Within r²SCAN+rVV10, the band of the bend of OH bonded to Si (mixed with the Si-O stretch of OH bonded to Si; motion of the slab's own bonds; 2 modes per cell) at the reacting site after the step O-Mo(NMe2)3* → O-MoH(NMe2)2* + MeN=CH2 (earlier: Mo(NMe2)4 binds at O-H and loses NMe2 as HNMe2) on SiO2(101) (α-cristobalite, 4.9 single silanols/nm²) (simulation cell of 1.6 nm²) (remark: the product may have lower forms) is found to have an assigned motion's contribution to the vibrational band of 49 %.